First-principles data

At the r2SCAN level, antifluorite dimagnesium carbide (+1.5% isotropic strain within the (001) plane) shows a minimum optical phonon frequency ω<sub>min</sub> at the Γ point (imaginary modes negative) of 361.4 cm-1, a mean clamped-ion dielectric constant of 7.990 and a directionally averaged long-wavelength refractive index of 2.827.

At the r2SCAN50 level, Ag<sub>2</sub>HgSnS<sub>3</sub>Te [Cm] shows a calculated band-gap energy of 3.21 eV.

According to r2SCAN+D3(BJ), YCuTe<sub>2</sub> [P2/m] has an E<sub>f</sub> of -1.06 eV per atom.

According to HSE06, Mo<sub>2</sub>BGa [P6<sub>3</sub>/mmc] has a calculated band-gap energy of 0.00 eV.

At the HSE06 level, TaNbGe [Fmmm] (cell parameters taken from TaNbSi) (remark: without LO-TO splitting) shows a highest Γ-point phonon frequency of 340 cm-1.

According to r2SCAN, t-zirconium dioxide (15 GPa) has a volumetric strain of -6.553 %.

At the rVV10 level, ordered BeBr<sub>1.5</sub>I<sub>0.5</sub> [Cm] shows an E<sub>f</sub> of -1.14 eV per atom.

According to r2SCAN, Nb<sub>10</sub>AgAu [C2/m] has a calculated band-gap energy of 0.00 eV.